Q: What does r²SCAN+rVV10 give for the etch step (*Ge)SiI3 + HF(g) + H2O(g) → *GeH + H2O(g) + SiI3F(g) (HF breaking the last Si-Ge back bond, with H2O as the proton's relay) on Ge(111):H (1 H per top Ge) (cell area 1.25 nm²)?
A: The length of the newly formed Ge–H bond in the product is 1.54 angstrom.

Q: What does r²SCAN+rVV10 give for the etch step (*Si)2(*SiF)GeF + H(g) → (*Si)2GeHF + *SiF• (H• breaking the Ge-Si dimer bond, from the Ge side) on Si0.5Ge0.5(100)-(2×1) surface, each dimer atom capped by one F (starting geometry around one Ge atom: Ge-F bond of 1.74 Å, Ge-Si bonds of 2.40, 2.41 and 2.46 Å, in a cell of 1.22 nm²) (remark: one random arrangement of the alloy)?
A: The length of the newly formed Ge-H bond in the product is 1.53 angstrom.